{"compound": "Ba2Sn3S8", "space_group": "C2/m", "system": "at 300 K", "method": "r2SCAN+rVV10", "median mean free path of heat carriers [nm]": 43, "median group velocity of heat-carrying phonons [km s⁻¹]": 2.2, "median τ of heat-carrying phonons [ps]": 19}
{"compound": "Cd2HgMgSe4", "space_group": "#121", "method": "r2SCAN+rVV10", "root-mean-square displacement of selenium along the c axis at 298 K [Å]": 0.129, "rms displacement of Se perpendicular to c at 298 K [Å]": 0.130}
{"compound": "Sr2MnN3", "space_group": "Cmce", "system": "at 600 K", "method": "DFT-r2SCAN", "cutoff frequency for 50% of the phonon heat transport [cm⁻¹]": 61, "cutoff frequency for 90% of the phonon heat transport [cm⁻¹]": 409}
{"compound": "Bi14O16(SeO4)5", "space_group": "C2", "method": "DFT-r2SCAN", "switching energy barrier ΔE (upper limit) [meV/atom]": 113, "polar well depth ΔE per atom (upper bound) [meV/atom]": 113, "energy difference ΔE (non-polar reference minus polar structure) [meV/atom]": 113}
{"compound": "Ti3Cu2O8", "space_group": "#12", "system": "at T = 300 K", "method": "DFT-r2SCAN", "50% thermal conductivity accumulation frequency at 100 nm grain size [cm⁻¹]": 88, "90% thermal conductivity accumulation frequency at 100 nm grain size [cm⁻¹]": 263}
{"compound": "pseudo-hollandite Cr5RbSe8", "method": "DFT-r2SCAN", "1D u_rms(Rb) at 0 K [Å]": 0.062, "1D u_rms(Cr) at 0 K [Å]": 0.043, "1D u_rms(Se) at 0 K [Å]": 0.041}
{"compound": "Sc2GeTe4", "space_group": "#12", "system": "conduction-band electrons", "method": "HSE06 + SOC", "thermoelectric power at room temperature and a carrier density of 1e+18 cm⁻³ [μV K⁻¹]": -476, "thermoelectric power at room temperature and a carrier density of 1e+19 cm⁻³ [μV K⁻¹]": -286, "thermoelectric power at room temperature and a carrier density of 1e+20 cm⁻³ [μV K⁻¹]": -138, "thermoelectric power at room temperature and a carrier density of 1e+21 cm⁻³ [μV K⁻¹]": -31}
{"compound": "Y2TeS2", "space_group": "Immm", "system": "electrons", "method": "HSE06 + SOC", "thermoelectric power at 900 K and a carrier density of 1e+18 cm⁻³ [μV K⁻¹]": -687, "thermoelectric power at 900 K and a carrier density of 1e+19 cm⁻³ [μV K⁻¹]": -490, "thermoelectric power at 900 K and a carrier density of 1e+20 cm⁻³ [μV K⁻¹]": -298, "thermoelectric power at 900 K and a carrier density of 1e+21 cm⁻³ [μV K⁻¹]": -135}